According to MS-B86bl, a neutral Cl-on-Pd antisite in PdSe6Cl2 [P21/c] (36-atom cell, from the pure elements) (remark: doubtful: it includes the strain energy of another functional's geometry) has a formation energy E_f of 2.4 eV.